Computed values

HfTiNi2Si2 (Amm2)
functional: optPBE-vdW
near-Fermi-level density of states (DOS, window half-width ≈ 0.4 eV): 0.732 states/eV per atom

Ca$_{3}$PdAg$_{2}$ (P4/mmm)
functional: AM05
near-Fermi-level density of states (DOS, window half-width ≈ 0.4 eV): 0.553 states/eV per atom

Sn2Si5C6Ge (P1), neutral Ge interstitial, 28-atom cell
functional: GGA-PBEsol
near-Fermi-level density of states (DOS, window half-width ≈ 0.4 eV): 0.141 states/eV per atom

beta-Hg (I4/mmm), neutral vacancy (VHg), periodic cell with 32 atoms
functional: r²SCAN
remark: doubtful: it relaxed to a cell whose proportions differ from the given one's by over 8%
near-Fermi-level density of states (DOS, window half-width ≈ 0.4 eV): 0.163 states/eV per atom

MnNi$_{6}$Sb (P$\bar{6}$m2), Ag replacing Ni (AgNi) (site 2 of 2), sublattice concentration 1/18
functional: HSE
remark: not the ground state
near-Fermi-level density of states (DOS, window half-width ≈ 0.4 eV): 0.299 states/eV per atom
spin polarization near the Fermi level: -21.06 %
total spin magnetic moment of the cell: 22.16 μB
largest on-site spin moment: 4.095 μB

Y$_{6}$BiSe$_{5}$ (C2/m), neutral Se vacancy (VSe) (site 1 of 3), periodic cell with 36 atoms
functional: r2SCAN+SOC
near-Fermi-level density of states (DOS, window half-width ≈ 0.4 eV): 0.472 states/eV per atom

ordered HfNbS$_{2.5}$Te$_{1.5}$ (Pm), Bi replacing Te (BiTe) (site 3 of 3), sublattice concentration 1/6
functional: r2SCAN+rVV10
remark: doubtful: the average over energy may be far from the value at the Fermi level itself, and can even change the other way
near-Fermi-level density of states (DOS, window half-width ≈ 0.4 eV): 0.466 states/eV per atom

Nb$_{2}$FeB$_{2}$ (P4/mbm)
functional: DFT-LDA
near-Fermi-level density of states (DOS, window half-width ≈ 0.4 eV): 0.586 states/eV per atom
spin polarization near the Fermi level: 35.03 %
largest on-site spin moment: 1.406 μB
orbital moment m$_{orb}$ of the most strongly magnetic element: 0.037 μB

Fe$_{3}$Co$_{7}$Pd$_{2}$ (Pmmm)
functional: GGA-PBEsol
near-Fermi-level density of states (DOS, window half-width ≈ 0.4 eV): 0.969 states/eV per atom
spin polarization near the Fermi level: -51.61 %
largest on-site spin moment: 2.736 μB

MgFeC$_{2}$O$_{6}$ (R$\bar{3}$), Al replacing Fe (AlFe), sublattice concentration 1/4
functional: HSE12
near-Fermi-level density of states (DOS, window half-width ≈ 0.4 eV): 0.078 states/eV per atom
spin polarization near the Fermi level: -99.72 %
total spin magnetic moment of the cell: 11 μB
largest on-site spin moment: 3.469 μB

Pd$_{2}$AuSi$_{4}$ (R$\bar{3}$m), Ge replacing Si (GeSi) (7-fold site), sublattice concentration 1/28
functional: AM05
near-Fermi-level density of states (DOS, window half-width ≈ 0.4 eV): 0.313 states/eV per atom

NiAs-type ScTe (P6$_{3}$/mmc), Mo replacing Sc (MoSc), sublattice concentration 1/24
functional: TM
near-Fermi-level density of states (DOS, window half-width ≈ 0.4 eV): 0.792 states/eV per atom

Ti$_{3}$Ni$_{2}$AgAl$_{15}$ (Cm)
functional: r2SCAN+rVV10
near-Fermi-level density of states (DOS, window half-width ≈ 0.4 eV): 0.469 states/eV per atom
ΔE$_{mix}$ vs. R3m TiNiAl$_{5}$ and R3m TiAgAl$_{5}$: 11.43 meV/atom

TlTe (C2/c)
functional: DFT-LDA
remark: doubtful
near-Fermi-level density of states (DOS, window half-width ≈ 0.4 eV): 0.335 states/eV per atom

Zr$_{3}$Pd$_{3}$Zn$_{2}$Al (Cm)
functional: GGA-PBEsol
near-Fermi-level density of states (DOS, window half-width ≈ 0.4 eV): 0.674 states/eV per atom

Ti$_{3}$Fe$_{2}$Al (P4/mmm), neutral Fe antisite on the Ti site (FeTi) (13-fold site), periodic cell with 24 atoms
functional: vdW-DF-C09
near-Fermi-level density of states (DOS, window half-width ≈ 0.4 eV): 0.851 states/eV per atom
spin polarization near the Fermi level: 2.04 %
total spin magnetic moment of the cell: 3.535 μB
largest on-site spin moment: 2.302 μB